Relaxed structures from a DFT study of Mo substituting for Ni at the (101) twin boundary in MnP-type NiSi

They can include metastable forms and reference structures, such as a clean host or a free molecule. Learned potentials proposed many of the starting structures, and made any amorphous part.

A periodic cell (MoNi111Si112), relaxed in r2SCAN with the first 40 atoms held:
224
Lattice="6.6893 7.5588 0 -6.6893 7.5588 0 0 0 26.6576" pbc="T T T"
Si -4.18 5.128 0.208
Si 2.509 5.129 0.208
Si -0.836 4.463 0.3
Ni -2.244 6.385 0.345
Ni 0.572 6.385 0.345
Ni 4.445 6.385 0.345
Si -0.836 12.023 0.3
Ni 0.572 13.943 0.345
Ni -2.636 4.137 1.7
Ni 0.964 4.137 1.699
Ni -2.636 11.696 1.7
Ni 0.964 11.696 1.699
Si 0.841 1.821 1.822
Ni -4.182 7.773 1.778
Ni 2.507 7.773 1.778
Si -2.514 9.378 1.822
Si 0.841 9.38 1.822
Si 4.175 9.378 1.822
Ni -0.835 7.816 1.908
Ni 5.854 7.816 1.908
Ni -0.835 4.036 24.75
Ni -0.835 11.595 24.75
Si -2.514 5.599 24.836
Si 0.841 5.6 24.835
Si 4.175 5.599 24.836
Si 0.841 13.159 24.835
Ni 2.507 3.994 24.88
Ni 2.507 11.553 24.88
Ni -5.725 7.917 24.958
Ni -2.636 7.916 24.958
Ni 0.964 7.916 24.958
Ni 4.053 7.916 24.958
Ni -2.244 2.605 26.313
Ni 0.572 2.605 26.313
Ni -2.244 10.165 26.313
Ni 0.572 10.164 26.313
Si -0.836 8.243 26.357
Si 5.853 8.243 26.357
Si -4.18 8.908 26.449
Si 2.509 8.908 26.449
Si -2.512 6.305 2.585
Si 0.827 6.303 2.583
Si 4.18 6.304 2.584
Si 0.829 13.86 2.583
Si -0.84 4.369 3.193
Si -0.84 11.926 3.192
Si 2.505 4.403 3.311
Si 2.503 11.964 3.315
Si -4.192 8.862 3.831
Si 2.501 8.861 3.829
Si -0.841 1.304 3.881
Si -0.846 8.861 3.885
Ni -2.512 2.868 4.021
Ni 0.822 2.869 4.024
Ni -2.513 10.423 4.027
Ni 0.823 10.425 4.024
Ni -4.193 6.61 4.136
Ni -0.844 6.575 4.137
Ni 2.498 6.609 4.13
Ni -0.84 14.133 4.136
Ni 4.174 8.216 5.445
Ni -0.845 4.373 5.5
Ni 2.491 4.362 5.535
Ni -5.864 8.22 5.466
Ni -2.529 8.213 5.458
Ni 0.829 8.216 5.458
Ni -0.841 11.926 5.498
Ni 2.494 11.935 5.542
Si 4.172 5.943 5.662
Si -2.517 5.951 5.682
Si 0.823 5.956 5.69
Si 0.822 13.523 5.701
Si -2.52 2.862 6.287
Si 0.815 2.864 6.3
Si -2.519 10.414 6.291
Si 0.817 10.421 6.295
Si -4.206 8.492 7.043
Si -0.846 8.486 7.031
Si 2.5 8.508 7.015
Si 5.839 8.5 7.039
Si -0.852 5.406 7.639
Si 2.498 5.391 7.635
Si -0.854 12.952 7.629
Si -4.211 5.415 7.653
Ni 4.155 6.982 7.746
Ni -5.887 6.986 7.846
Ni -2.53 6.994 7.789
Ni 0.835 6.987 7.818
Ni -0.868 3.144 7.874
Ni 2.502 3.133 7.865
Ni -0.86 10.687 7.86
Ni 2.497 10.712 7.859
Ni -2.534 4.776 9.194
Ni 0.828 4.794 9.175
Ni -2.506 12.264 9.174
Ni 0.798 12.339 9.19
Ni -4.223 8.485 9.316
Ni -0.831 8.49 9.305
Ni 2.501 8.494 9.279
Ni 5.802 8.549 9.315
Si 0.826 2.513 9.432
Si 0.831 10.055 9.435
Si -2.525 10.031 9.512
Si 4.133 10.095 9.505
Si 4.153 6.903 9.952
Si -2.528 6.972 10.022
Si 0.845 7 10.137
Si -5.943 7.004 10.181
Si -4.231 5.088 10.735
Si -0.837 5.068 10.732
Si 2.511 5.053 10.73
Si -0.848 12.646 10.777
Ni 0.873 3.582 11.403
Ni 0.831 11.084 11.417
Si -0.834 2.172 11.487
Si -4.191 9.529 11.521
Si -0.839 9.531 11.516
Si 2.53 9.522 11.494
Ni -2.555 3.655 11.551
Ni -4.078 7.223 11.637
Ni -0.968 7.221 11.624
Ni 2.638 7.197 11.613
Ni -2.512 11.131 11.58
Mo 5.537 7.338 11.845
Ni -0.567 4.971 12.979
Ni 2.141 4.951 12.998
Si 0.842 6.909 13.002
Ni -0.548 12.42 13.036
Ni 2.272 12.497 12.984
Si -2.509 6.224 13.11
Si -5.807 6.812 13.104
Si 4.111 5.872 13.171
Si 4.227 10.012 13.51
Si 0.861 3.137 13.645
Si -2.485 9.945 13.557
Si 0.867 10.629 13.632
Ni -0.475 1.299 13.742
Ni -4.429 8.74 13.698
Ni -0.557 8.716 13.68
Ni 2.282 8.742 13.657
Ni 2.66 3.428 15.041
Ni 4.259 7.311 15.027
Ni -0.934 10.946 15.048
Ni 2.673 10.966 15.025
Ni -0.943 3.455 15.065
Si -4.161 5.73 15.148
Ni -2.51 7.35 15.111
Si 2.524 5.748 15.165
Si -0.835 5.759 15.154
Ni 0.862 7.302 15.229
Si -0.784 13.26 15.174
Ni -5.831 7.308 15.281
Si -0.815 1.273 15.942
Si -4.17 8.828 15.936
Si -0.812 8.798 15.925
Si 2.548 8.791 15.894
Si 0.86 3.208 16.535
Si 0.871 10.735 16.523
Si -2.495 3.157 16.656
Si -2.483 10.714 16.653
Si 4.218 6.263 17.13
Si -2.498 6.262 17.165
Si 0.855 6.261 17.214
Si 0.855 13.814 17.248
Ni -0.816 4.701 17.359
Ni 2.537 4.707 17.353
Ni -0.807 12.243 17.37
Ni 2.519 12.25 17.362
Ni 0.852 0.99 17.486
Ni -2.489 8.51 17.473
Ni 0.87 8.541 17.466
Ni 4.199 8.503 17.458
Ni 0.853 3.2 18.838
Ni -4.158 6.913 18.794
Ni -0.824 6.907 18.79
Ni 2.536 6.91 18.781
Ni 5.854 6.908 18.794
Ni 0.853 10.75 18.832
Ni -2.496 3.201 18.881
Ni -2.491 10.755 18.88
Si -0.824 1.612 19.028
Si -4.165 9.177 19.022
Si -0.815 9.166 19.021
Si 2.526 9.174 19.014
Si -0.821 4.703 19.631
Si 2.522 4.709 19.624
Si -0.819 12.259 19.637
Si 2.519 12.269 19.629
Si -5.847 6.637 20.36
Si -2.489 6.631 20.366
Si 0.85 6.636 20.356
Si 4.194 6.627 20.367
Si 0.847 2.172 20.97
Si -2.496 9.72 20.982
Si 0.847 9.73 20.966
Si 4.192 9.724 20.98
Ni -4.171 8.138 21.12
Ni 2.52 8.139 21.115
Ni -2.503 4.432 21.206
Ni 0.854 4.434 21.199
Ni -0.821 8.142 21.156
Ni 5.865 8.143 21.158
Ni -2.504 11.986 21.206
Ni 0.854 11.991 21.2
Ni -0.829 2.793 22.52
Ni -4.177 10.386 22.527
Ni -0.829 10.35 22.519
Ni 2.513 10.387 22.525
Ni -5.853 6.644 22.632
Ni -2.498 6.643 22.633
Ni 0.838 6.643 22.63
Ni 4.192 6.642 22.633
Si -4.175 5.081 22.83
Si -0.829 5.08 22.774
Si 2.514 5.079 22.829
Si -0.829 12.638 22.774
Si -4.179 8.18 23.345
Si 2.51 8.181 23.343
Si -0.832 8.145 23.465
Si 5.857 8.146 23.466
Si 0.835 2.522 24.074
Si -2.502 10.082 24.074
Si 0.836 10.081 24.074
Si 4.187 10.082 24.074

A periodic cell (MoNi111Si112), relaxed in r2SCAN with the first 40 atoms held:
224
Lattice="6.6893 7.5588 0 -6.6893 7.5588 0 0 0 26.6576" pbc="T T T"
Si -4.18 5.128 0.208
Si 2.509 5.129 0.208
Si -0.836 4.463 0.3
Ni -2.244 6.385 0.345
Ni 0.572 6.385 0.345
Ni 4.445 6.385 0.345
Si -0.836 12.023 0.3
Ni 0.572 13.943 0.345
Ni -2.636 4.137 1.7
Ni 0.964 4.137 1.699
Ni -2.636 11.696 1.7
Ni 0.964 11.696 1.699
Si 0.841 1.821 1.822
Ni -4.182 7.773 1.778
Ni 2.507 7.773 1.778
Si -2.514 9.378 1.822
Si 0.841 9.38 1.822
Si 4.175 9.378 1.822
Ni -0.835 7.816 1.908
Ni 5.854 7.816 1.908
Ni -0.835 4.036 24.75
Ni -0.835 11.595 24.75
Si -2.514 5.599 24.836
Si 0.841 5.6 24.835
Si 4.175 5.599 24.836
Si 0.841 13.159 24.835
Ni 2.507 3.994 24.88
Ni 2.507 11.553 24.88
Ni -5.725 7.917 24.958
Ni -2.636 7.916 24.958
Ni 0.964 7.916 24.958
Ni 4.053 7.916 24.958
Ni -2.244 2.605 26.313
Ni 0.572 2.605 26.313
Ni -2.244 10.165 26.313
Ni 0.572 10.164 26.313
Si -0.836 8.243 26.357
Si 5.853 8.243 26.357
Si -4.18 8.908 26.449
Si 2.509 8.908 26.449
Si -2.505 6.299 2.583
Si 0.831 6.296 2.581
Si 4.181 6.299 2.583
Si 0.832 13.857 2.587
Si -0.836 4.356 3.186
Si -0.839 11.917 3.189
Si 2.507 4.391 3.309
Si 2.509 11.951 3.313
Si -4.177 8.844 3.824
Si 2.503 8.848 3.824
Si -0.844 1.286 3.884
Si -0.833 8.849 3.882
Ni -2.508 2.848 4.024
Ni 0.83 2.845 4.009
Ni -2.505 10.406 4.024
Ni 0.83 10.412 4.022
Ni -4.177 6.591 4.133
Ni -0.833 6.555 4.133
Ni 2.501 6.591 4.127
Ni -0.842 14.114 4.138
Ni -5.848 8.166 5.429
Ni -2.494 8.177 5.442
Ni 0.842 8.189 5.446
Ni 4.157 8.178 5.441
Ni -0.824 4.329 5.488
Ni 2.498 4.327 5.531
Ni -0.843 11.891 5.497
Ni 2.517 11.889 5.539
Si -2.493 5.906 5.671
Si 0.835 5.927 5.689
Si 4.167 5.907 5.67
Si 0.836 13.465 5.681
Si 0.832 2.801 6.27
Si -2.512 10.378 6.291
Si 0.832 10.389 6.29
Si 4.188 10.378 6.291
Si -4.181 8.427 6.98
Si -0.823 8.45 7.02
Si 5.852 8.422 6.976
Si 2.495 8.455 7.024
Si -0.81 5.333 7.631
Si 2.479 5.34 7.646
Si -0.851 12.908 7.636
Si -4.17 5.357 7.65
Ni -0.815 3.066 7.839
Ni 2.484 3.068 7.843
Ni -5.857 6.91 7.805
Ni -2.481 6.926 7.76
Ni 0.833 6.941 7.829
Ni 4.151 6.926 7.76
Ni -0.838 10.65 7.859
Ni 2.508 10.653 7.864
Ni -2.475 4.674 9.18
Ni 0.833 4.728 9.22
Ni -4.163 8.334 9.215
Ni 5.834 8.335 9.216
Ni -2.538 12.232 9.179
Ni 0.834 12.276 9.189
Ni -0.818 8.449 9.291
Ni 2.491 8.449 9.291
Si 0.835 2.366 9.42
Si -2.527 9.972 9.434
Si 4.198 9.973 9.435
Si 0.836 10.01 9.469
Si -2.475 6.868 9.987
Si 4.149 6.867 9.987
Si -5.855 6.876 10.116
Si 0.835 6.968 10.138
Si -4.13 4.907 10.749
Si -0.819 5.049 10.786
Si 2.491 5.051 10.783
Si -0.887 12.467 10.75
Si -0.879 1.731 11.336
Si -4.138 9.287 11.334
Ni 0.835 11.066 11.439
Ni -2.344 3.476 11.509
Si -0.899 9.543 11.507
Si 2.568 9.543 11.508
Ni -2.676 11.034 11.508
Mo 0.839 3.381 11.634
Ni -4.031 7.083 11.604
Ni 5.702 7.085 11.605
Ni -0.977 7.223 11.627
Ni 2.648 7.223 11.626
Si -5.853 6.908 13.013
Si 0.836 6.946 13.026
Ni -0.596 12.521 12.996
Ni 2.267 12.522 12.996
Ni -0.608 5.101 13.092
Ni 2.28 5.102 13.092
Si -2.529 6.288 13.171
Si 4.2 6.289 13.171
Ni -0.489 1.354 13.599
Ni -4.528 8.914 13.598
Si -2.494 10.016 13.556
Si 4.166 10.013 13.555
Ni -0.56 8.78 13.682
Ni 2.231 8.778 13.683
Si 0.836 10.7 13.651
Si 0.836 3.363 13.996
Ni -0.965 11.042 15.047
Ni 2.638 11.042 15.049
Ni -1.072 3.552 15.086
Ni 2.743 3.552 15.088
Ni -2.585 7.469 15.112
Ni 4.256 7.469 15.111
Si -4.203 5.801 15.153
Si -0.893 5.873 15.219
Si 2.562 5.874 15.219
Ni -5.854 7.4 15.214
Si -0.816 13.359 15.154
Ni 0.835 7.366 15.254
Si -0.809 1.384 15.883
Si -4.208 8.943 15.883
Si -0.842 8.864 15.925
Si 2.515 8.864 15.926
Si 0.836 10.801 16.534
Si 0.835 3.33 16.564
Si -2.549 3.221 16.697
Si -2.466 10.781 16.697
Si -2.544 6.344 17.173
Si 0.836 6.318 17.233
Si 4.217 6.343 17.172
Si 0.836 13.922 17.208
Ni -4.215 4.772 17.367
Ni -0.866 4.787 17.389
Ni 2.539 4.788 17.388
Ni -0.801 12.33 17.367
Ni 0.835 1.086 17.456
Ni -2.533 8.585 17.475
Ni 0.835 8.607 17.483
Ni 4.209 8.584 17.475
Ni -4.19 6.973 18.797
Ni -0.85 6.962 18.808
Ni 2.521 6.965 18.803
Ni 5.86 6.97 18.802
Ni 0.834 10.807 18.846
Ni -2.522 3.253 18.904
Ni 0.833 3.265 18.855
Ni -2.497 10.812 18.904
Si -0.83 1.671 19.039
Si -4.19 9.239 19.025
Si -0.837 9.214 19.031
Si 2.507 9.221 19.018
Si -4.192 4.767 19.637
Si 2.515 4.764 19.647
Si -0.825 12.318 19.642
Si -0.843 4.758 19.652
Si -5.856 6.678 20.376
Si -2.515 6.674 20.374
Si 0.833 6.678 20.367
Si 4.191 6.674 20.374
Si 0.835 2.214 20.976
Si -2.505 9.758 20.992
Si 0.836 9.766 20.972
Si 4.18 9.758 20.992
Ni -4.183 8.183 21.122
Ni 2.508 8.175 21.12
Ni -2.523 4.466 21.214
Ni 0.842 4.474 21.208
Ni -0.834 8.175 21.161
Ni 5.857 8.182 21.163
Ni -2.506 12.025 21.214
Ni 0.843 12.025 21.209
Ni -0.837 2.814 22.526
Ni 2.507 2.849 22.532
Ni -0.834 10.369 22.525
Ni 2.504 10.404 22.531
Ni -5.859 6.664 22.642
Ni -2.507 6.663 22.639
Ni 0.83 6.662 22.638
Ni 4.187 6.663 22.639
Si -4.184 5.097 22.839
Si -0.839 5.099 22.782
Si 2.509 5.099 22.836
Si -0.835 12.656 22.784
Si -4.182 8.198 23.348
Si 2.507 8.193 23.346
Si -0.836 8.157 23.468
Si 5.853 8.16 23.47
Si 0.832 2.529 24.076
Si -2.505 10.087 24.077
Si 0.832 10.085 24.078
Si 4.182 10.088 24.077

A periodic cell (MoNi111Si112), relaxed in r2SCAN with the first 40 atoms held:
224
Lattice="6.6893 7.5588 0 -6.6893 7.5588 0 0 0 26.6576" pbc="T T T"
Si -4.18 5.128 0.208
Si 2.509 5.129 0.208
Si -0.836 4.463 0.3
Ni -2.244 6.385 0.345
Ni 0.572 6.385 0.345
Ni 4.445 6.385 0.345
Si -0.836 12.023 0.3
Ni 0.572 13.943 0.345
Ni -2.636 4.137 1.7
Ni 0.964 4.137 1.699
Ni -2.636 11.696 1.7
Ni 0.964 11.696 1.699
Si 0.841 1.821 1.822
Ni -4.182 7.773 1.778
Ni 2.507 7.773 1.778
Si -2.514 9.378 1.822
Si 0.841 9.38 1.822
Si 4.175 9.378 1.822
Ni -0.835 7.816 1.908
Ni 5.854 7.816 1.908
Ni -0.835 4.036 24.75
Ni -0.835 11.595 24.75
Si -2.514 5.599 24.836
Si 0.841 5.6 24.835
Si 4.175 5.599 24.836
Si 0.841 13.159 24.835
Ni 2.507 3.994 24.88
Ni 2.507 11.553 24.88
Ni -5.725 7.917 24.958
Ni -2.636 7.916 24.958
Ni 0.964 7.916 24.958
Ni 4.053 7.916 24.958
Ni -2.244 2.605 26.313
Ni 0.572 2.605 26.313
Ni -2.244 10.165 26.313
Ni 0.572 10.164 26.313
Si -0.836 8.243 26.357
Si 5.853 8.243 26.357
Si -4.18 8.908 26.449
Si 2.509 8.908 26.449
Si -2.514 6.305 2.58
Si 0.824 6.303 2.582
Si 4.176 6.305 2.58
Si 0.827 13.862 2.581
Si -0.844 4.371 3.186
Si -0.843 11.93 3.184
Si 2.503 4.407 3.306
Si 2.502 11.965 3.312
Si -4.193 8.865 3.821
Si 2.493 8.865 3.821
Si -0.852 1.308 3.877
Si -0.848 8.863 3.878
Ni -2.519 2.869 4.019
Ni 0.818 2.87 4.013
Ni -2.516 10.426 4.014
Ni 0.817 10.429 4.019
Ni -4.193 6.612 4.128
Ni -0.852 6.575 4.132
Ni 2.495 6.612 4.125
Ni -0.848 14.136 4.131
Ni -5.868 8.217 5.437
Ni -2.53 8.214 5.443
Ni 0.822 8.218 5.446
Ni 4.151 8.224 5.442
Ni -0.855 4.371 5.489
Ni 2.489 4.371 5.528
Ni -0.856 11.931 5.488
Ni 2.488 11.927 5.537
Si -2.526 5.951 5.678
Si 0.814 5.955 5.672
Si 4.162 5.958 5.668
Si 0.819 13.513 5.675
Si -2.534 2.867 6.289
Si 0.807 2.861 6.276
Si -2.528 10.419 6.274
Si 0.804 10.422 6.285
Si -4.204 8.495 7.001
Si -0.862 8.493 7.013
Si 2.48 8.504 7.019
Si 5.831 8.495 7.002
Si -0.868 5.398 7.625
Si 2.486 5.415 7.625
Si -0.868 12.966 7.609
Si -4.222 5.402 7.651
Ni -0.861 3.138 7.848
Ni 2.486 3.145 7.833
Ni -5.881 6.986 7.785
Ni -2.542 6.981 7.791
Ni 0.803 6.992 7.784
Ni 4.154 7.003 7.772
Ni -0.874 10.702 7.846
Ni 2.467 10.706 7.863
Ni -2.54 4.767 9.177
Ni 0.824 4.784 9.156
Ni 4.163 4.784 9.163
Ni 0.754 12.338 9.196
Ni -4.214 8.465 9.256
Ni -0.888 8.489 9.28
Ni 2.452 8.529 9.282
Ni 5.832 8.498 9.266
Si 0.827 2.499 9.419
Si -2.563 10.054 9.427
Si 4.153 10.056 9.445
Si 0.762 10.072 9.463
Si -5.868 6.974 10.047
Si 0.776 6.988 10.047
Si 4.142 7.009 10.029
Si -2.559 6.961 10.056
Si -4.235 5.043 10.733
Si -0.842 5.069 10.716
Si 2.496 5.123 10.723
Si -0.931 12.66 10.802
Ni -2.516 3.596 11.428
Ni 0.857 3.576 11.397
Ni -2.616 11.087 11.419
Si -0.831 2.04 11.458
Ni 5.839 7.307 11.539
Si -4.234 9.483 11.473
Si -0.897 9.533 11.495
Si 2.453 9.631 11.472
Ni 0.723 11.177 11.463
Ni -4.215 7.188 11.623
Ni -0.908 7.223 11.603
Ni 2.455 7.306 11.557
Ni -4.263 4.926 12.979
Ni -0.72 4.955 12.968
Ni 2.342 4.963 12.963
Si 4.156 7.555 13.013
Si -2.527 6.54 13.114
Si 0.824 6.79 13.083
Si 0.739 14.224 13.134
Mo -1.638 12.768 13.2
Si -2.494 2.937 13.534
Si -2.479 10.165 13.466
Si 0.902 3.117 13.594
Ni 2.33 8.79 13.65
Si 0.789 10.661 13.607
Ni -0.626 1.224 13.65
Ni -4.354 8.735 13.673
Ni -0.653 8.72 13.677
Ni 2.714 3.473 15.023
Ni -0.844 3.463 15.052
Si -4.17 5.745 15.142
Si -0.816 5.772 15.144
Si 2.622 5.765 15.122
Ni -0.928 10.962 15.086
Ni 2.542 10.996 15.059
Ni 0.889 7.325 15.235
Ni 4.323 7.281 15.21
Ni -2.51 7.351 15.187
Ni -5.823 7.333 15.268
Si -0.72 13.252 15.393
Si -0.774 1.318 15.919
Si -0.805 8.798 15.935
Si 2.559 8.808 15.906
Si -4.142 8.85 15.915
Si 0.905 3.22 16.542
Si -2.486 3.173 16.603
Si 0.837 10.721 16.584
Si -2.478 10.712 16.7
Si -2.483 6.247 17.183
Si 0.872 6.25 17.199
Si 4.218 6.242 17.262
Si 0.884 13.83 17.271
Ni -0.804 4.699 17.36
Ni 2.537 4.693 17.381
Ni 2.536 12.244 17.372
Ni 0.884 1.008 17.481
Ni -2.488 8.508 17.495
Ni 0.88 8.526 17.482
Ni 4.225 8.518 17.459
Ni -0.783 12.23 17.456
Ni 0.865 3.201 18.848
Ni -4.141 6.907 18.806
Ni -0.811 6.899 18.797
Ni 2.53 6.907 18.804
Ni 5.883 6.915 18.842
Ni -2.484 3.198 18.86
Ni 0.864 10.743 18.867
Ni -2.478 10.753 18.915
Si -0.807 1.616 19.021
Si -4.154 9.176 19.037
Si -0.806 9.156 19.035
Si 2.541 9.171 19.014
Si -4.155 4.702 19.637
Si -0.813 4.698 19.631
Si 2.524 4.707 19.647
Si -0.804 12.258 19.699
Si -5.823 6.631 20.384
Si -2.477 6.627 20.374
Si 0.849 6.634 20.371
Si 4.2 6.629 20.38
Si 0.855 2.17 20.975
Si -2.49 9.716 21.004
Si 0.854 9.721 20.982
Si 4.201 9.723 20.97
Ni -4.163 8.136 21.131
Ni 2.531 8.138 21.122
Ni -2.492 4.426 21.208
Ni 0.853 4.429 21.208
Ni -0.818 8.137 21.172
Ni 5.875 8.145 21.163
Ni -2.504 11.987 21.227
Ni 0.878 11.985 21.223
Ni -0.828 2.789 22.52
Ni -4.175 10.389 22.534
Ni -0.822 10.352 22.528
Ni 2.523 10.384 22.528
Ni -5.843 6.642 22.646
Ni -2.493 6.644 22.638
Ni 0.839 6.643 22.637
Ni 4.194 6.642 22.643
Si -4.163 5.079 22.837
Si -0.827 5.079 22.777
Si 2.513 5.082 22.837
Si -0.822 12.641 22.781
Si 2.514 8.181 23.347
Si -4.176 8.185 23.352
Si -0.83 8.147 23.473
Si 5.859 8.145 23.468
Si 0.836 2.522 24.076
Si -2.5 10.083 24.076
Si 0.842 10.081 24.076
Si 4.19 10.08 24.076

A periodic cell (MoNi111Si112), relaxed in r2SCAN with the first 40 atoms held:
224
Lattice="6.6893 7.5588 0 -6.6893 7.5588 0 0 0 26.6576" pbc="T T T"
Si -4.18 5.128 0.208
Si 2.509 5.129 0.208
Si -0.836 4.463 0.3
Ni -2.244 6.385 0.345
Ni 0.572 6.385 0.345
Ni 4.445 6.385 0.345
Si -0.836 12.023 0.3
Ni 0.572 13.943 0.345
Ni -2.636 4.137 1.7
Ni 0.964 4.137 1.699
Ni -2.636 11.696 1.7
Ni 0.964 11.696 1.699
Si 0.841 1.821 1.822
Ni -4.182 7.773 1.778
Ni 2.507 7.773 1.778
Si -2.514 9.378 1.822
Si 0.841 9.38 1.822
Si 4.175 9.378 1.822
Ni -0.835 7.816 1.908
Ni 5.854 7.816 1.908
Ni -0.835 4.036 24.75
Ni -0.835 11.595 24.75
Si -2.514 5.599 24.836
Si 0.841 5.6 24.835
Si 4.175 5.599 24.836
Si 0.841 13.159 24.835
Ni 2.507 3.994 24.88
Ni 2.507 11.553 24.88
Ni -5.725 7.917 24.958
Ni -2.636 7.916 24.958
Ni 0.964 7.916 24.958
Ni 4.053 7.916 24.958
Ni -2.244 2.605 26.313
Ni 0.572 2.605 26.313
Ni -2.244 10.165 26.313
Ni 0.572 10.164 26.313
Si -0.836 8.243 26.357
Si 5.853 8.243 26.357
Si -4.18 8.908 26.449
Si 2.509 8.908 26.449
Si -2.499 6.303 2.581
Si 0.837 6.303 2.581
Si 4.189 6.304 2.581
Si 0.84 13.863 2.581
Si -0.83 4.37 3.189
Si -0.831 11.929 3.183
Si 2.513 4.407 3.307
Si 2.515 11.966 3.308
Si -4.171 8.863 3.821
Si 2.521 8.866 3.821
Si -0.823 1.306 3.878
Si -0.826 8.865 3.878
Ni -2.492 2.87 4.019
Ni 0.843 2.869 4.019
Ni -2.495 10.427 4.013
Ni 0.842 10.428 4.014
Ni -4.168 6.611 4.127
Ni -0.827 6.576 4.134
Ni 2.517 6.613 4.126
Ni -0.825 14.135 4.131
Ni -5.827 8.218 5.447
Ni -2.499 8.214 5.443
Ni 0.862 8.217 5.438
Ni 4.198 8.224 5.442
Ni -0.815 4.369 5.495
Ni 2.531 4.371 5.53
Ni -0.817 11.93 5.486
Ni 2.529 11.93 5.531
Si -2.488 5.951 5.68
Si 0.852 5.954 5.675
Si 4.202 5.959 5.668
Si 0.856 13.513 5.672
Si -2.479 2.867 6.288
Si 0.861 2.865 6.285
Si -2.486 10.419 6.274
Si 0.857 10.421 6.277
Si -0.809 0.94 7.014
Si -4.156 8.498 7.018
Si -0.814 8.489 6.997
Si 2.53 8.501 7.008
Si -4.153 5.405 7.638
Si -0.799 5.396 7.638
Si 2.537 5.415 7.622
Si -0.818 12.966 7.611
Ni -5.827 6.991 7.784
Ni -2.478 6.982 7.792
Ni 0.859 6.986 7.785
Ni 4.207 7.003 7.772
Ni -0.818 10.701 7.828
Ni -0.797 3.144 7.858
Ni 2.544 3.146 7.851
Ni 2.531 10.7 7.852
Ni -2.473 4.767 9.177
Ni 0.916 4.779 9.196
Ni 4.2 4.784 9.163
Ni 0.845 12.343 9.156
Ni -0.779 0.97 9.281
Ni -4.131 8.49 9.28
Ni -0.803 8.465 9.255
Ni 2.531 8.499 9.267
Si -2.454 10.053 9.427
Si 0.843 10.058 9.418
Si 4.209 10.058 9.445
Si 0.908 2.513 9.465
Si -5.797 6.987 10.047
Si 0.849 6.974 10.047
Si 4.22 7.009 10.029
Si -2.459 6.962 10.057
Si -0.782 5.045 10.733
Si -4.175 5.069 10.714
Si -0.824 12.682 10.723
Si 2.603 5.099 10.803
Ni -2.503 3.596 11.428
Ni -2.402 11.087 11.418
Ni 0.812 11.135 11.396
Si -0.786 2.071 11.473
Ni 0.944 3.618 11.464
Ni 2.521 7.307 11.538
Si -4.124 9.534 11.495
Si -0.786 9.482 11.47
Si 2.499 9.6 11.459
Ni -4.113 7.223 11.601
Ni -0.803 7.188 11.625
Ni 5.905 7.306 11.558
Ni -0.755 4.927 12.979
Ni -4.296 4.954 12.967
Si 4.204 7.554 13.014
Ni -0.675 12.521 12.963
Si -2.493 6.54 13.113
Si 0.932 6.666 13.132
Si -5.842 6.788 13.083
Mo 3.309 5.209 13.202
Si -2.527 2.936 13.533
Si -2.539 10.165 13.465
Ni -0.659 1.231 13.65
Si 0.883 3.1 13.606
Si 0.77 10.678 13.593
Ni -4.363 8.719 13.677
Ni -0.659 8.737 13.673
Ni 2.297 8.783 13.65
Ni -1.043 11.032 15.021
Ni -0.871 3.435 15.057
Ni 2.598 3.401 15.088
Si -0.85 5.742 15.143
Si -4.205 5.773 15.142
Ni 2.515 11.022 15.053
Si -0.953 13.324 15.123
Ni -5.908 7.325 15.234
Ni 4.035 7.281 15.211
Ni -2.507 7.351 15.187
Ni 0.802 7.332 15.267
Si 2.388 5.692 15.393
Si -0.888 1.248 15.905
Si -4.212 8.796 15.936
Si -0.874 8.851 15.915
Si 2.445 8.877 15.919
Si 0.766 10.779 16.543
Si -2.53 3.173 16.603
Si 0.833 3.16 16.583
Si -2.539 10.711 16.7
Si -2.533 6.247 17.183
Si 0.798 13.809 17.198
Si 4.143 6.241 17.262
Si 0.786 6.269 17.271
Ni -0.864 4.683 17.373
Ni -0.866 12.251 17.381
Ni 2.476 12.26 17.36
Ni 0.789 0.966 17.482
Ni 2.455 4.67 17.455
Ni -2.525 8.507 17.495
Ni 4.139 8.518 17.459
Ni 0.786 8.566 17.481
Ni -4.208 6.902 18.792
Ni -0.876 6.903 18.811
Ni 2.475 6.917 18.836
Ni 5.829 6.904 18.808
Ni 0.801 10.759 18.848
Ni -2.534 3.198 18.86
Ni 0.804 3.184 18.865
Ni -2.541 10.752 18.916
Si -0.871 1.605 19.028
Si -4.215 9.163 19.02
Si 2.477 9.182 19.009
Si -0.866 9.167 19.052
Si -0.862 4.695 19.642
Si 2.486 12.261 19.626
Si 2.476 4.705 19.694
Si -0.853 12.26 19.651
Si -2.536 6.627 20.373
Si 0.799 6.631 20.386
Si 4.164 6.629 20.379
Si 0.815 14.192 20.37
Si 0.816 2.163 20.981
Si -2.525 9.715 21.005
Si 0.816 9.729 20.976
Si 4.164 9.724 20.971
Ni -4.201 8.134 21.127
Ni 2.488 8.146 21.123
Ni -2.536 4.427 21.208
Ni 0.806 4.426 21.223
Ni -0.852 8.138 21.175
Ni 5.833 8.139 21.163
Ni -2.524 11.986 21.227
Ni 0.83 11.988 21.207
Ni -0.854 2.79 22.522
Ni 2.492 2.83 22.533
Ni -0.845 10.352 22.528
Ni 2.498 10.384 22.526
Ni -5.867 6.644 22.637
Ni -2.52 6.643 22.637
Ni 0.815 6.643 22.648
Ni 4.176 6.642 22.642
Si -4.193 5.078 22.833
Si -0.858 5.081 22.781
Si 2.494 5.082 22.837
Si -0.842 12.64 22.78
Si -4.187 8.184 23.35
Si 2.503 8.18 23.347
Si -0.843 8.147 23.475
Si 5.846 8.146 23.469
Si 0.822 2.522 24.074
Si -2.513 10.084 24.077
Si 0.828 10.08 24.076
Si 4.176 10.081 24.077
